DFT results

Bi1 Li9 Sb2 (space group Immm, No. 71), +0.75% biaxial strain in the (001) plane by GLLB-SC (remark: doubtful) -> electron effective mass m* 0.35 m0
Cd1 S6 Zn5 (space group R3, No. 146), +4.5% uniaxial strain along [11-20] by DFT (r2SCAN) -> electron effective mass m* 0.19 m0